First-principles data

Task: estimate the r2SCAN+U with the gap of HSE06, with independent particles result for F5 O7 V4 [P1, triclinic].
Answer: film extinction coefficient at 365 nm 0.41 and film n at 365 nm 2.20

Task: estimate the r2SCAN+rVV10, with independent particles result for Sc3 Se1 Te3 [I4$_{1}$32, cubic].
Answer: film extinction coefficient at 365 nm 1.48 and film n at 365 nm 2.88

Q: What does r2SCAN+rVV10, with independent particles give for N2 Sr1 [I4/mmm, tetragonal]?
A: The film extinction coefficient at 365 nm is 0.62 and the film n at 365 nm is 0.76.

Task: estimate the r2SCAN+U with the gap of HSE06, with independent particles result for trirutile CuTa$_{2}$O$_{6}$.
Answer: film extinction coefficient at 365 nm 0.04 and film n at 365 nm 2.47

Task: estimate the r2SCAN with the gap of HSE06, with independent particles result for Nd1 O4 Ta1 [P2/c, monoclinic].
Answer: film extinction coefficient at 365 nm 0.00 and film n at 365 nm 2.14

Q: What does r2SCAN, with independent particles give for Ti4CrBi2 [I4/mcm]?
A: The film extinction coefficient at 365 nm is 3.06 and the film n at 365 nm is 3.11.

Task: estimate the r2SCAN, with independent particles result for N4 Sc3 Ta1 [R-3m, rhombohedral].
Answer: film extinction coefficient at 365 nm 0.82 and film n at 365 nm 2.36

Q: What does r2SCAN with the gap of HSE06, with independent particles give for Ir1 O6 Sc2 [P4$_{2}$/mnm, tetragonal]?
A: The film extinction coefficient at 365 nm is 1.30 and the film n at 365 nm is 2.68.

Q: What does r2SCAN, with independent particles give for Al4 Ba7 Ge9 [Fmm2, orthorhombic]?
A: The film extinction coefficient at 365 nm is 2.38 and the film n at 365 nm is 2.64.

Task: estimate the r2SCAN, with independent particles result for ZnTi3N2 [P63/mmc].
Answer: film extinction coefficient at 365 nm 2.40 and film n at 365 nm 1.60

Task: estimate the r2SCAN, with independent particles result for O1 Si1 Zr3 [Cmcm, orthorhombic].
Answer: film extinction coefficient at 365 nm 2.36 and film n at 365 nm 2.55

Task: estimate the r2SCAN, with independent particles result for Bi1 Gd1 [Fm-3m, cubic].
Answer: film extinction coefficient at 365 nm 1.98 and film n at 365 nm 2.96

Q: What does r2SCAN, with independent particles give for Al1 Ni1 Tm4 [F-43m, cubic]?
A: The film extinction coefficient at 365 nm is 2.78 and the film n at 365 nm is 1.75.

Task: estimate the r2SCAN with the gap of HSE06, with independent particles result for NaCl-type BaPo.
Answer: film extinction coefficient at 365 nm 0.86 and film n at 365 nm 3.09

Q: What does r2SCAN, with independent particles give for Y4BS3 [Cmmm]?
A: The film extinction coefficient at 365 nm is 0.98 and the film n at 365 nm is 2.17.

Task: estimate the r2SCAN, with independent particles result for Er1 Mg1 Tl1 [P-62m, hexagonal].
Answer: film extinction coefficient at 365 nm 2.97 and film n at 365 nm 1.94

Task: estimate the r2SCAN with the gap of HSE06, with independent particles result for Ba3 Cu2 O5 [Immm, orthorhombic].
Answer: film extinction coefficient at 365 nm 1.24 and film n at 365 nm 1.96

Task: estimate the r2SCAN, with independent particles result for N8 Zr7 [P-1, triclinic].
Answer: film extinction coefficient at 365 nm 0.72 and film n at 365 nm 2.32

Q: What does r2SCAN, with independent particles give for Th2Co6B [Fm-3m]?
A: The film extinction coefficient at 365 nm is 3.28 and the film n at 365 nm is 3.54.

Task: estimate the r2SCAN, with independent particles result for YTaC2 [R-3m].
Answer: film extinction coefficient at 365 nm 1.66 and film n at 365 nm 2.24

Task: estimate the r2SCAN, with independent particles result for Al1 Hf1 Ti1 [P6$_{3}$/mmc, hexagonal].
Answer: film extinction coefficient at 365 nm 2.77 and film n at 365 nm 2.38

Q: What does r2SCAN with the gap of HSE06, with independent particles give for BaW2O6 [C2/m]?
A: The film extinction coefficient at 365 nm is 0.35 and the film n at 365 nm is 2.23.

Q: What does r2SCAN+U with the gap of HSE06, with independent particles give for As1 O10 V3 [P-1, triclinic]?
A: The film extinction coefficient at 365 nm is 0.00 and the film n at 365 nm is 2.30.

Task: estimate the r2SCAN with the gap of HSE06, with independent particles result for Mn1 Pt2 Se6 [P-31m, trigonal].
Answer: film extinction coefficient at 365 nm 2.47 and film n at 365 nm 2.41